{"formula": "MAX-phase CGaTi₂", "case": "F substituting for C, on 1 of 8 sublattice sites", "xc": "PBEsol", "density of states within about 0.4 eV of the Fermi level [states/eV per atom]": 0.417}
{"formula": "monoclinic C₃SiTa₃Ti", "sg": "Cm", "case": "neutral Ti on the Ta site (site 3 of 3), 24-site supercell", "xc": "r²SCAN", "density of states within about 0.4 eV of the Fermi level [states/eV per atom]": 0.301}
{"formula": "tetragonal AgMg₄Rh", "sg": "P4/mmm", "case": "Cu substituting for Ag, on 1 of 4 sublattice sites", "xc": "MS-PBEl", "remark": "doubtful", "density of states within about 0.4 eV of the Fermi level [states/eV per atom]": 0.285}
{"formula": "rhombohedral InLaNi₂(112̄0) surface", "sg": "R3̄m", "case": "4.4 Å thick layer", "xc": "r²SCAN", "work function [eV]": 3.77}